Calculated properties

Compound; Space group; System; Method; Remark; Result
a-InGaZnO4; -; "Ga atom (bonded to 4 O and 1 H; to 4 O without the defect; 1.80 Å from the defect) at interstitial H (charge -1; as H on metal; nearest metals Zn at 1.8 Å, Ga at 1.8 Å, In at 2.1 Å, In at 2.7 Å and Zn at 3.1 Å)"; LAK on r2SCAN geometries; "such values missed their lab check; a learned potential made the glass; usually not the lowest form at this charge; the sign means little, as η is near 1"; ⁷¹Ga C_Q 14.0 MHz
slab model of the orthorhombic Pca21 HfO2 (101) surface (free-standing, 8 cation layers); -; polar axis c, in-plane lattice relaxed, with areas as cut, with 1 × (OH⁻ added on the positive face and H⁺ added on the negative face) per 36 Å² cell; HSE06 on r2SCAN+rVV10 geometries; "not checked against measurements; rough, as the bare film leaves this phase"; formation energy per pair of surface charges from the clean film and H2O (negative when energetically favoured) 0.405 eV
the asymmetric 8.9° tilt grain boundary about [111], (0 1 -1)/(1 5 -6) in fcc Rh; -; -; DFT (PBEsol); "not checked against measurements; a lower structure may exist"; GB energy 1.24 J/m^2
amorphous In-Ga oxide (In:Ga = 1:1); -; 108 O atoms, defect-free, quenched sample 3; r2SCAN with semicore states; "such values missed their lab check; a learned potential made the glass"; "mean absolute C_Q(¹⁷O) (all sites) 4.19 MHz; magnitude of the ¹⁷O quadrupole coupling constant C_Q averaged over the 73 atoms with 3 metal nearest neighbors 5.02 MHz; magnitude of the ¹⁷O quadrupole coupling constant C_Q averaged over the 34 atoms with 4 metal nearest neighbors 2.49 MHz"
hydroxylated α-cristobalite SiO2(101) with 4.9 single silanols per nm²; -; etch step (*O)3SiF + HF(g) + H2O(g) → (*O)2SiF2 + *OH + H2O(g) (HF breaking the Si-O back bond, with H2O as the proton's relay), cell area 1.63 nm²; ωB97M-V//r2SCAN+rVV10; not checked against measurements; "E_ads of both molecules together before reaction (negative if bound) -1.19 eV; reaction energy from the separated reactants to the separated products 0.15 eV; E_rxn at the best site found, isolated reactants to isolated products -0.42 eV; final-state energy before desorption, relative to the separated reactants -0.37 eV"
gas-phase dissociative ionization e⁻ + GaMe3(NH3) → GaMe2(NH3) + CH3⁺ + 2 e⁻; -; -; CCSD(T)//ωB97X-D3(BJ); not checked against measurements; thermochemical threshold at 0 K 13.18 eV
gaseous ReI2; -; name: rhenium diiodide; B2GP-PLYP-D3(BJ)//ωB97X-D3(BJ); "not checked against measurements; spin-contaminated"; VIE 8.43 eV
Rh_6/NH-TiN(111) (full NH layer on the next N sites); -; without surface reaction; r2SCAN+rVV10; "this method missed its lab check; a lower flat form between the capping groups may have been missed; rests on an intact structure that is metastable against reacting with the surface; an idealized termination"; energy of the heaped or upright form less the flat-lying form -2.54 eV
anatase TiO2 with 4 interstitial H and 1 Ti vacancy in 8 formula units; -; most stable configuration found, fully relaxed cell; DFT (PBEsol); "the same calculation in r2SCAN+rVV10 missed its lab check; these methods wrongly put other TiO2 phases below rutile"; energy relative to rutile -32.1 meV per formula unit
gas-phase dissociation TiMe4 → TiMe3 + CH3; -; -; PBE0-D3(BJ)//ωB97X-D3(BJ); not checked against measurements; bond dissociation energy (BDE) at 0 K 2.60 eV
diamond-cubic Ge; Fd-3m; O on Ge's site, neutral, O relaxed off the site; HSE06 (partly with r2SCAN force constants) + T-matrix and Boltzmann transport; "the same calculation in r2SCAN missed its lab check; from a small supercell, whose images affect the defect strongly; rough, as an atom is too loosely held to be harmonic; rough, as it relaxed to another structure than r2SCAN's; that move may be an artifact of one k-point; rough, as its distortion may be an artifact of one k-point"; "defect concentration n_d that lowers κ_L by 10% at 300 K 8.3e+17 cm⁻³; defect concentration n_d that lowers κ_L by 50% at 300 K 2.8e+19 cm⁻³"
SiO2/Si(001) (model 3); -; "O atom (bonded to 2 Si at 1.62 Å with an angle of 135°; 2.0 Å from the defect's centre; 3.0 Å into the amorphous SiO2 from the interface) at a Si dangling bond (backed by three O) with added F (charge 0; 3.9 Å into the amorphous SiO2 from the interface) in a stack"; HSE06 ΔSCF; "atoms' shifts narrowly missed their lab check; one small model of the interface"; O 1s binding energy shift relative to the average inside the defect-free amorphous SiO2 0.08 eV